First-principles data

compound  space group  theory  remark  formation energy from the elements [eV per atom]
La2Ni7As4  Pmn21  GGA-PBE  -  -0.67
HfTaC2  P4/mmm  MACE-MPA-0 (machine-learned potential)  -  -0.87
TiNiSi  F-43m  rev-vdW-DF2  doubtful: it includes the strain energy of another functional's geometry  -0.77
LaRh2As2  P4/nmm  GGA-PBE  -  -0.97
CrVPt2Cd2  Cm  GGA-PBE  -  0.11
SbBN2  P-3m1  LDA  -  0.15
La2LuAlO6  P-6m2  GGA-PBE  -  -3.29
ordered In0.6Al0.4P0.2Sb0.8  R3m  BLYP  doubtful: it includes the strain energy of another functional's geometry  -0.22
HfCrNO  R3m  GGA-PBE  -  -1.55
ordered Hf0.5Ti0.5C  P4/mmm  GGA-PBE  -  -0.89
Zr2InC MAX phase  P63/mmc  MACE-MPA-0 (machine-learned potential)  -  -0.74
CoNi2Fe3  P3m1  PET-OMat-S (machine-learned potential)  -  0.00